{"compound": "Ba3Ni2O5", "space_group": "Cmmm", "system": "on the lattice of Sr3Ni2O5", "method": "DFT-r2SCAN", "net moment [μB per atom]": 0.00}
{"compound": "cubic Ga1 Ni1 Ta1", "space_group": "F4̄3m, No. 216", "method": "DFT (LDA)", "remark": "doubtful: it includes the strain energy of another functional's geometry", "energy of formation [eV per atom]": -0.39}
{"compound": "Ag1 F1", "system": "sheet", "method": "DFT-HSE06", "calculated smallest direct gap [eV]": 3.165}
{"compound": "tetragonal Hf1 Se1 Si1", "space_group": "P4/nmm, No. 129", "method": "PET-OMAD-S (machine-learned potential)", "energy of formation [eV per atom]": -1.09}
{"compound": "monoclinic Ni2 Pd3", "space_group": "C2/c, No. 15", "system": "FM ordering", "method": "DFT-PBEsol", "energy of formation [eV per atom]": 0.05}
{"compound": "tetragonal Ni2 Rh1 W1", "space_group": "P4/mmm, No. 123", "system": "constrained to the TaRhNi₂ lattice", "method": "v2-sregTM", "density of states within about 0.2 eV of the Fermi level [states/eV per atom]": 1.107, "mean Fermi velocity [10⁵ m/s]": 2.404, "spin polarisation near the Fermi level [%]": 15.20, "largest spin moment on one atom [μB]": 0.347}
{"compound": "MgYNO", "space_group": "Pca21", "method": "DFT-r2SCAN", "energy of formation [eV per atom]": -2.40}
{"compound": "wurtzite-derived orthorhombic ZnSnN₂", "space_group": "Pna2₁, No. 33", "method": "GLLB-SC", "calculated smallest direct gap [eV]": 0.900}
{"compound": "tetragonal Fe6 Ni7 V1", "space_group": "P4/mmm, No. 123", "system": "at 1.5 GPa", "method": "DFT-PBEsol", "density of states within about 0.4 eV of the Fermi level [states/eV per atom]": 0.869, "spin polarisation near the Fermi level [%]": -15.78, "largest spin moment on one atom [μB]": 2.478}
{"compound": "Ag2CdGeS3Se", "space_group": "Cm", "method": "SCAN", "mean electron mass [electron masses]": 0.12}
{"compound": "cubic Fe1 V3", "space_group": "Pm3̄n, No. 223", "method": "DFT-HSE06", "volume [Å³ per atom]": 12.0}
{"compound": "cubic YOH", "space_group": "F-43m", "method": "DFT-PBEsol", "density [g/cm³]": 4.898, "mean distance to the nearest neighbour [Å]": 2.268, "lattice constant a [Å]": 5.237, "mean distance from the Y site to its 8 nearest neighbours [Å]": 2.268}